Calculated properties

## adsorbate-free amorphous HfO2, etch step CF3I(g) → CF3 (on 1 Hf and 1 O) + I (on 1 Hf) (CF3I breaking its C-I bond), 1.19 nm² supercell
transition-state theory on rev-vdW-DF2//r²SCAN+rVV10 results
remark: not checked against measurements; one patch of a glass that a learned potential made
log10 of the rate per empty site in s⁻¹ for gas-phase reactant at 1 Torr crossing the barrier at 250 °C: -8.4
log10 of the rate per empty site in s⁻¹ for gas-phase reactant at 1 Torr crossing the barrier at 600 °C: -4.4
log10 of the surface reaction rate constant in s⁻¹ at 25 °C, from the adsorbed state: -16.4
log10 of the surface reaction rate constant in s⁻¹ at 250 °C, from the adsorbed state: -4.0
log10 of the surface reaction rate constant in s⁻¹ at 600 °C, from the adsorbed state: 2.6

## otherwise H-passivated Si(110) surface, reaction SiH3Cl(g) → SiH2Cl* + H* (dissociative adsorption) at two top atoms that surface each other across a trough (bare Si and bare Si), 1.25 nm² supercell
transition-state theory on RPBE//r²SCAN+rVV10 results
remark: r2SCAN+rVV10 missed its lab check on barriers
base-10 logarithm of the per-site rate (s⁻¹, per free site) of barrier crossing from the gas at 1 Torr and 400 °C: -1.1
base-10 logarithm of the per-site rate (s⁻¹, per free site) of barrier crossing from the gas at 1 Torr and 600 °C: -0.3
base-10 logarithm of the per-site rate (s⁻¹, per free site) of barrier crossing from the gas at 1 Torr and 800 °C: 0.4
base-10 logarithm of the per-site rate (s⁻¹, per free site) of barrier crossing from the gas at 1 Torr and 1000 °C: 0.8